PBE+D3(BJ)-ATM+SOC gives a 2D sheet of GeSSe (remark: doubtful) a work function of 5.8 eV.